Simulation summary

With r²SCAN, we obtain for an O atom (bonded to 1 Ga and 2 Zn; 3.01 Å from the defect) at an O vacancy (charge +2; the missing O was bonded to 1 Ga and 2 Zn; nearest metals Ga at 1.8 Å, Zn at 2.6 Å, Zn at 3.0 Å, Zn at 3.3 Å and Zn at 3.5 Å) in non-crystalline In–Ga–Zn oxide with [In]:[Ga]:[Zn] = 1:3:6 (remark: such values missed their lab check; a learned potential made the glass; includes a lasting rearrangement of the glass) a quadrupole coupling C_Q of ¹⁷O of 5.21 MHz and a field-gradient asymmetry η of 0.52.